Simulation summary

Fe2P5O15 (Pc) was studied in HSE06, where its computed bandgap energy equals 1.0 eV.